Calculations on the reaction NbFCl4(g) + e⁻ → NbFCl3⁻(g) + Cl(g) with PBE0-D3(BJ)//ωB97X-D3(BJ) (remark: not checked against measurements) yield a thermochemical threshold energy at 0 K of 0.77 eV.
Calculations on the gas-phase dissociative electron attachment e⁻ + PbCl → Pb⁻ + Cl with ωB97M-V//ωB97X-D3(BJ) (remark: not checked against measurements) yield a thermochemical threshold energy at 0 K of 2.88 eV.
With ωB97M-V//ωB97X-D3(BJ), we obtain for the gas-phase electron-impact dissociative ionization e + CFCl2 → CCl2⁺ + F + 2e (remark: not checked against measurements) a thermochemical threshold energy at 0 K of 13.31 eV.
Calculations on the gas-phase dissociative ionization e⁻ + Rh(NH2)(chd) → Rh(NH2) + chd⁺ + 2 e⁻ (chd: 1,3-cyclohexadiene) with ωB97M-V//ωB97X-D3(BJ) (remark: not checked against measurements) yield a thermochemical threshold energy at 0 K of 10.59 eV.
Calculations on the gas-phase electron-impact dissociative ionization e + SbOCl → SbO⁺ + Cl + 2e with ωB97M-V//ωB97X-D3(BJ) (remark: not checked against measurements) yield a thermochemical threshold energy at 0 K of 11.53 eV.
With CCSD(T)//ωB97X-D3(BJ), we obtain for the gas-phase dissociative electron attachment e⁻ + InH2Et → InH2⁻ + C2H5 (remark: not checked against measurements) a thermochemical threshold energy at 0 K of 1.12 eV.
Calculations on the gas-phase dissociative ionization e⁻ + Te(tBu)2 → Te(tBu)⁺ + tBu + 2 e⁻ with B2GP-PLYP-D3(BJ)//ωB97X-D3(BJ) (remark: not checked against measurements) yield a thermochemical threshold energy at 0 K of 9.83 eV.
Calculations on the gas-phase dissociative electron attachment e⁻ + CHFBr → CHBr⁻ + F with CCSD(T)//ωB97X-D3(BJ) (remark: not checked against measurements) yield a thermochemical threshold energy at 0 K of 3.29 eV.
Calculations on the gas-phase dissociative electron attachment e⁻ + SiPhCl3 → SiPhCl2 + Cl⁻ with PBE0-D3(BJ)//ωB97X-D3(BJ) (remark: not checked against measurements) yield a thermochemical threshold energy at 0 K of 1.10 eV.
With B2GP-PLYP-D3(BJ)//ωB97X-D3(BJ), we obtain for the gas-phase dissociative ionization e⁻ + TiCl(NMe2) → Ti(NMe2)⁺ + Cl + 2 e⁻ (remark: not checked against measurements; an electronic state is unsure) a thermochemical threshold energy at 0 K of 11.06 eV.
Calculations on the ZrF⁻ + OH channel of dissociative attachment to ZrF(OH) in the gas phase with CCSD(T)//ωB97X-D3(BJ) (remark: not checked against measurements; a ground state's spin is unsure) yield a thermochemical threshold energy at 0 K of 4.61 eV.
Calculations on the gas-phase dissociative electron attachment e⁻ + TaOCl2 → TaCl2 + O⁻ with CCSD(T)//ωB97X-D3(BJ) (remark: not checked against measurements; a ground state's spin is unsure) yield a thermochemical threshold energy at 0 K of 6.74 eV.